Computed values

- beryllium-doped GaP containing 26 mol% GaAs, with a dopant concentration of 10^17.18 cm⁻³, grown at 900 °C and anion share 0.15: HSE (33% exact exchange) defect energies in mass action log₁₀ of the free-hole density nh in cm⁻³ 17.15, thermodynamic supersaturation -0.833 eV
- Ca₄O₃(OH)₂ (P3̄m1): r2SCAN+rVV10 ΔEf -2.71 eV atom⁻¹
- AgCuI₂ (P3m1): r2SCAN+D4 magnetic moment 0.00 μB/atom
- sodium-doped SnSe with a dopant concentration of 10^15.4 cm⁻³, grown at 700 °C and anion share 0.9: VASP (PBEsol with hybrid band edges) log₁₀ of the free-hole density nh in cm⁻³ 19.64, compensating charge density (log10 of the value in cm⁻³) 15.51, log10 of the solubility limit in cm⁻³ 20.41, thermodynamic supersaturation -1.16 eV
- tantalum-doped WSe₂ with a dopant concentration of 10^20.65 cm⁻³, grown at 1000 °C and anion share 0.6: VASP (PBEsol with hybrid band edges) log₁₀ of the free-hole density nh in cm⁻³ 20.65, EA − EV 0.158 eV, thermodynamic supersaturation -0.0653 eV
- cubic KTaO₃, (100) surface plane: band alignment in G0W0 (on r2SCAN's bands) G₀W₀ ionisation potential (IP) 5.74 eV, EA (G0W0, most stable surface) 1.84 eV
- LiScZrTe₄ (P3m1): r2SCAN+rVV10 mass density 5.61 g/cm³, cohesion energy 4.32 eV atom⁻¹, density of states at the Fermi level 0.269 per eV per atom
- ThRhBC (P4/nmm), (001) surface plane: DFT-r2SCAN surface energy per unit area 1.64 J/m2
- RbAlGe (P4/nmm): DFT-r2SCAN average volume per atom 27.6 Å3/atom
- AcPt (Cmcm), (010) surface plane: DFT-PBE vacuum work function 2.38 eV
- system SiH₂ClI: our DFT code (PBE-D3) lattice energy E_latt 56.0 kJ mol⁻¹, molar volume Vm 67.6 cm³/mol, mass density 2.85 g/cm³
- CrTiO₅ (Cc): r2SCAN+rVV10 magnetic moment 0.00 μB/atom